a mean-field microkinetic model on RPBE//rev-vdW-DF2 (worse than guessing on published processes) gives thermal atomic layer deposition of Rh on Rh(111) using Rh(CH2CHCH2)(CO)2, NH3 and H2, pulsed in that order (doses: 10 Pa for 2 s then 100 Pa for 10 s then 100 Pa for 10 s, with 5 s purges) (remark: this model missed its lab check; the model has no sink for the precursor's carbon, so any that stays limits growth; unlimited, CVD-like growth from an endless supply of gas, with solid C favoured) a net per-cycle Rh growth at 300 °C of 67 atoms/nm² and a net per-cycle Rh growth at 400 °C of 360 atoms/nm².